crystal; case; method; remark; result
W(110) whose terrace holds 3.5 I atoms per nm²; etch step *WI3 + *I → WI4(g) (the W is an adatom, and takes I from the terrace), 1.13 nm² cell; transition-state theory on r2SCAN+rVV10; "not checked against measurements; other bonds change too; the products lie above the transition state"; "log10(k [s⁻¹]) of the activated step at 25 °C 6.3; log10(k [s⁻¹]) of the activated step at 250 °C 8.9; log10(k [s⁻¹]) of the activated step at 600 °C 10.3"
otherwise H-covered Si(001)-2×1; "reaction SiHCl(g) → SiHCl* (addition to dangling bonds; the Si atom bridges the two sites) at the two atoms of one dimer (bare Ge and bare Ge), 2.36 nm² cell"; transition-state theory on RPBE//r2SCAN+rVV10; "r2SCAN+rVV10 missed its lab check on barriers; a barrierless path may exist"; "log10 of the rate coefficient in s⁻¹ for crossing the barrier out of the adsorbed state at 400 °C 11.5; log10 of the rate coefficient in s⁻¹ for crossing the barrier out of the adsorbed state at 600 °C 11.7; log10 of the rate coefficient in s⁻¹ for crossing the barrier out of the adsorbed state at 800 °C 11.9; log10 of the rate coefficient in s⁻¹ for crossing the barrier out of the adsorbed state at 1000 °C 12.0"
α-cristobalite SiO2(101) surface with 4.9 single silanols/nm²; "etch step (*CH2)(*O)2SiF + HF(g) + HF(g) → (*CH2)(*O)SiF2 + *OH + HF(g) (HF breaking the Si-O back bond, with a second HF as the proton's relay; CH2 in place of one of the site's O neighbours), 1.63 nm² cell"; transition-state theory on RPBE//r2SCAN+rVV10; "r2SCAN+rVV10 missed its lab check on barriers; a higher saddle may lie on the way"; "common logarithm of the rate coefficient in s⁻¹ for crossing the barrier from the adsorbed state at 25 °C -18.8; common logarithm of the rate coefficient in s⁻¹ for crossing the barrier from the adsorbed state at 250 °C -5.7; common logarithm of the rate coefficient in s⁻¹ for crossing the barrier from the adsorbed state at 600 °C 1.3"
pristine InP(110); "reaction AsH2C(CH3)3(g) → AsHC(CH3)3* + H* (dissociative adsorption; AsHC(CH3)3 goes to the In atom and H to the P atom) at two bonded surface atoms (bare In and bare P), 1.47 nm² cell"; transition-state theory on rev-vdW-DF2//r2SCAN+rVV10; r2SCAN+rVV10 missed its lab check on barriers; "common logarithm of the rate coefficient in s⁻¹ for reaction from the adsorbed state at T = 400 °C 5.5; common logarithm of the rate coefficient in s⁻¹ for reaction from the adsorbed state at T = 550 °C 6.9; common logarithm of the rate coefficient in s⁻¹ for reaction from the adsorbed state at T = 700 °C 7.8"
clean vicinal Si(001)-2×1 with rebonded SB steps; reaction Si3H8(g) → SiH(SiH3)2* + H* (dissociative adsorption) at two neighbouring rebonded atoms at a step's foot (bare Si and bare Si), 4.73 nm² cell; transition-state theory on rev-vdW-DF2//r2SCAN+rVV10; "r2SCAN+rVV10 missed its lab check on barriers; other bonds change too; the steps were kept buckled, though a level form with spins is lower in some methods"; log10 of the rate coefficient in s⁻¹ for crossing the barrier out of the adsorbed state at 1000 °C 12.2
fluorinated wurtzite ZnO(10-10), with 11.9 F per nm²; ligand transfer F* + AlCl(CH3)2 → Cl* + AlF(CH3)2, which hands Cl to a top Zn atom (originally bonded to 4 F and 1 O), 1.34 nm² cell; transition-state theory on HSE06-D3(BJ)//r2SCAN+rVV10; "r2SCAN+rVV10 missed its lab check on barriers; a higher saddle may lie on the way; a lower path may exist; the products lie above the transition state; the surface is metastable, as it has a lower form"; "log10 of the unimolecular rate constant in s⁻¹ at 150 °C, adsorbed state to transition state 8.5; log10 of the unimolecular rate constant in s⁻¹ at 250 °C, adsorbed state to transition state 9.3; log10 of the unimolecular rate constant in s⁻¹ at 350 °C, adsorbed state to transition state 9.8"
amorphous InGaZnO4 with 6.9 OH/nm²; "reaction O-H* + Si2Cl6 → O-Si(SiCl3)Cl2* + HCl (first ligand exchange; SiCl3 = trichlorosilyl), 1.16 nm² cell"; transition-state theory on HSE06-D3(BJ)//r2SCAN+rVV10; "r2SCAN+rVV10 missed its lab check on barriers; a barrierless path may exist; a more strongly bound state lies off this path; one patch of a glass that a learned potential made; the products lie above the transition state"; "log10 of the rate coefficient in s⁻¹ for crossing the barrier out of the adsorbed state at 100 °C 8.0; log10 of the rate coefficient in s⁻¹ for crossing the barrier out of the adsorbed state at 200 °C 9.0; log10 of the rate coefficient in s⁻¹ for crossing the barrier out of the adsorbed state at 300 °C 9.6; log10 of the rate coefficient in s⁻¹ for crossing the barrier out of the adsorbed state at 400 °C 10.0"
clean GaN(10-10); "reaction AlCl3(g) → AlCl2* + Cl* (dissociative adsorption; AlCl2 goes to the N atom and Cl to the Ga atom) at two top atoms that surface each other across a trough (bare Ga and bare N), 1.32 nm² cell"; transition-state theory on rev-vdW-DF2//r2SCAN+rVV10; r2SCAN+rVV10 missed its lab check on barriers; "log10 of the rate coefficient in s⁻¹ for crossing the barrier out of the adsorbed state at 700 °C 11.0; log10 of the rate coefficient in s⁻¹ for crossing the barrier out of the adsorbed state at 900 °C 11.2; log10 of the rate coefficient in s⁻¹ for crossing the barrier out of the adsorbed state at 1100 °C 11.4"